First-principles data

## α-cristobalite SiO2(101) at a hydroxyl coverage of 4.9 nm⁻² (one OH per silanol Si), reaction O-H* + Ge2H6 → O-GeH3* + GeH4 (first ligand exchange; GeH3 = germyl), computational cell spanning 1.63 nm^2
transition-state theory on HSE06-D3(BJ)//r2SCAN+rVV10 results
remark: r2SCAN+rVV10 missed its lab check on barriers
decadic logarithm of the rate of passage over the barrier (s⁻¹ per empty site) starting from gas at 1 Torr and 100 °C: -19.5
decadic logarithm of the rate of passage over the barrier (s⁻¹ per empty site) starting from gas at 1 Torr and 200 °C: -15.2
decadic logarithm of the rate of passage over the barrier (s⁻¹ per empty site) starting from gas at 1 Torr and 300 °C: -12.4
decadic logarithm of the rate of passage over the barrier (s⁻¹ per empty site) starting from gas at 1 Torr and 400 °C: -10.4
log10 of the rate constant (s⁻¹) for reaction from the adsorbed state at 100 °C: -14.1
log10 of the rate constant (s⁻¹) for reaction from the adsorbed state at 200 °C: -8.8

## Si(100)-(2×1):H (one H per dimer atom), reaction Si-H* + GaMe3 → Si-Me* + GaHMe2 (ligand's swap with surface hydrogen), computational cell spanning 1.18 nm^2
transition-state theory on r2SCAN+rVV10 results
remark: not checked against measurements
decadic logarithm of the rate of passage over the barrier (s⁻¹ per empty site) starting from gas at 1 Torr and 100 °C: -9.7
decadic logarithm of the rate of passage over the barrier (s⁻¹ per empty site) starting from gas at 1 Torr and 200 °C: -7.6
decadic logarithm of the rate of passage over the barrier (s⁻¹ per empty site) starting from gas at 1 Torr and 300 °C: -6.3
decadic logarithm of the rate of passage over the barrier (s⁻¹ per empty site) starting from gas at 1 Torr and 400 °C: -5.3
log10 of the rate constant (s⁻¹) for reaction from the adsorbed state at 100 °C: -3.8
log10 of the rate constant (s⁻¹) for reaction from the adsorbed state at 200 °C: -0.6